First-principles data

Crystal & Symmetry & Case & Method & Remark & Result & experimental value \\
\hline
ordered W₀.₅Mo₀.₅S₀.₇₅Te₁.₂₅ & Pm, monoclinic & - & rev-vdW-DF2 & doubtful: the gap is so narrow that the bands may be inverted & mh* (harmonic average over directions) 0.760 m0 & - \\
Pb2TiSnO6 & P4mm & -3.6% uniaxial strain along [001], other dimensions held & DFT-LDA & - & mh* (harmonic average over directions) 0.552 m0; strain energy 10.78 meV/atom; uniaxial stress σ (positive in tension) -7.645 GPa & - \\
spinel MoNa₂O₄ & - & -0.5% uniaxial deformation along [001] & DFT (PBEsol) & - & mh* (harmonic average over directions) 6.617 m0; strain energy 0.052 meV/atom; uniaxial stress σ (positive in tension) -0.450 GPa & - \\
Bi₄Pb₇Se₁₃ & C2/m, monoclinic & - & DFT (PBEsol) & - & mh* (harmonic average over directions) 1.139 m0 & - \\
TiBrCl & P4/nmm, tetragonal & - & optB86b-vdW & - & mh* (harmonic average over directions) 2.424 m0; largest local magnetic moment (spin contribution) 1.638 μB & - \\
Zr₂LaKO₆ & Pmm2, orthorhombic & - & r2SCAN meta-GGA & doubtful & mh* (harmonic average over directions) 2.086 m0 & - \\
Cd5S2SeTe2 & R3m & - & r2SCAN meta-GGA & - & mh* (harmonic average over directions) 0.236 m0 & - \\
B₂NP & P-6m2, hexagonal & at 1 GPa & DFT-LDA & - & mh* (harmonic average over directions) 0.077 m0 & - \\
CdSnSi2O7 & C2 & +1.5% biaxial strain in the (001) plane, other dimensions held & DFT (PBEsol) & - & mh* (harmonic average over directions) 2.268 m0 & - \\
InAlO3 & R32 & - & r2SCAN meta-GGA & doubtful & mh* (harmonic average over directions) 1.745 m0 & - \\
TaLaO₄ & Cmc2₁, orthorhombic & shear strain of +3.6% between the [100] and [010] directions & r2SCAN+rVV10 & doubtful & mh* (harmonic average over directions) 2.801 m0 & - \\
demicheleite-(Cl) (BiSCl) & - & - & r2SCAN+D3(BJ) & - & mh* (harmonic average over directions) 0.794 m0 & - \\
PbZnI4 & P3m1 & on the lattice of PbCdI4 & optB88-vdW+U & - & mh* (harmonic average over directions) 0.779 m0 & - \\
In3AlN4 & Cm & +0.75% biaxial strain in the (001) plane & r2SCAN meta-GGA & - & mh* (harmonic average over directions) 0.293 m0; strain energy 1.113 meV/atom; mean in-plane stress (negative in compression) 1.829 GPa & - \\
ZnSiN₂ & R3m, rhombohedral & - & DFT (PBEsol) & - & mh* (harmonic average over directions) 0.595 m0; G_VRH 93.14 GPa; E_Hill 239.4 GPa; second-order elastic constant C11 336.2 GPa; second-order elastic constant C12 122.6 GPa & - \\
TiCdLa₂O₆ & Fm-3m, cubic & - & DFT (PBE) & doubtful & mh* (harmonic average over directions) 0.677 m0 & - \\
ScHO₂ & Cmc2₁, orthorhombic & - & DFT-LDA & doubtful & mh* (harmonic average over directions) 1.095 m0 & - \\
Hg2Mg2S3Se & P3m1 & - & mBJ & - & mh* (harmonic average over directions) 0.502 m0 & - \\
γ-HAlO₂ & Cmc2₁, orthorhombic & ε_biax = +1.6% in the (010) plane, all other strains zero & mBJ & doubtful & mh* (harmonic average over directions) 1.415 m0 & - \\
GeSe & - & nanosheet & DFT (PBEsol) & - & mh* (harmonic average over directions) 0.112 m0 & - \\
TiO₂ & P4₂/nmc, tetragonal & at 16 GPa & GFN1-xTB (tight binding) & doubtful: it relaxed to a cell whose proportions differ from the given one's by over 8% & mh* (harmonic average over directions) 2.245 m0 & TiO2 (anatase, I41/amd) at ambient pressure: hole mass = 0.8 m_e \\
Hf2TeSeS2 & - & sheet, +0.5% biaxial strain in its plane & DFT-LDA & - & mh* (harmonic average over directions) 0.200 m0 & - \\
Pt₃Ni₃Zr₄Hf₂Ge₆ & P-4m2, tetragonal & shear strain of +0.75% between the [100] and [001] directions & DFT (PBEsol) & - & mh* (harmonic average over directions) 0.504 m0; strain energy 0.259 meV/atom; shear stress 0.622 GPa & - \\
HgSO₄ & F-43m, cubic & at 4 GPa & PBE+SOC & - & mh* (harmonic average over directions) 6.329 m0 & - \\
Zr₂Y₂O₇ pyrochlore & - & -1.6% (001) biaxial strain & r2SCAN meta-GGA & doubtful & mh* (harmonic average over directions) 0.850 m0 & - \\
ordered Hf₀.₇₅Zr₀.₂₅O₂ & P-4m2, tetragonal & - & DFT (PBE) & doubtful & mh* (harmonic average over directions) 1.159 m0 & - \\
InS & C2/m, monoclinic & +1% (001) biaxial strain & PBE+D3(BJ) & - & mh* (harmonic average over directions) 0.300 m0; strain energy 1.221 meV/atom; mean in-plane stress (negative in compression) 0.875 GPa & - \\
LiAlTi2O6 & Pmm2 & at 6 GPa & DFT-LDA & doubtful & mh* (harmonic average over directions) 1.506 m0 & - \\
GeP & - & nanosheet & GLLB-SC & - & mh* (harmonic average over directions) 0.558 m0 & - \\
Zr₂HfSiO₈ & Pmm2, orthorhombic & - & r2SCAN+rVV10 & - & mh* (harmonic average over directions) 1.422 m0 & - \\
Al₃Ga₂BN₆ & Cm, monoclinic & - & DFT (PBEsol) & - & mh* (harmonic average over directions) 0.690 m0 & - \\
Ti₂PbCaO₆ & P4mm, tetragonal & +1.5% uniaxial deformation along [110] & DFT (PBEsol) & - & mh* (harmonic average over directions) 0.521 m0 & - \\